First-principles data

When MnCo5Ga2 (I4/mmm) is calculated with r²SCAN (remark: 59% if the elements aren't told apart), the fractional area of the dominant set of symmetry-equivalent faces on the Wulff polyhedron is 32 %.
When ZrTi3N4 (Cmmm) is calculated with r²SCAN (remark: 100% if the elements aren't told apart), the fractional area of the dominant set of symmetry-equivalent faces on the Wulff polyhedron is 67 %.
When Zn3Te2Se (Cc) is calculated with r2SCAN+rVV10, the fractional area of the dominant set of symmetry-equivalent faces on the Wulff polyhedron is 33 % and the particle sphericity from the Wulff construction is 0.90.
When InSiS3 (P-31m) is calculated with r²SCAN, the fractional area of the dominant set of symmetry-equivalent faces on the Wulff polyhedron is 88 % and the Wulff shape elongation is 1.
When Y2Fe3Al (R-3m) is calculated with r²SCAN (remark: 65% if the elements aren't told apart), the fractional area of the dominant set of symmetry-equivalent faces on the Wulff polyhedron is 38 %.
When As16S17 (P2) is calculated with r2SCAN+rVV10, the fractional area of the dominant set of symmetry-equivalent faces on the Wulff polyhedron is 21 %.
We ran r2SCAN+rVV10 on Tb4As3Se (I4/mmm) (remark: 100% if the elements aren't told apart) and found that its fractional area of the dominant set of symmetry-equivalent faces on the Wulff polyhedron is 67 %.
When Pt2Mo-type VNi2 (Immm) (face: (0 1 0)) is calculated with r²SCAN (remark: 55% if the elements aren't told apart), the fractional area of the dominant set of symmetry-equivalent faces on the Wulff polyhedron is 34 %.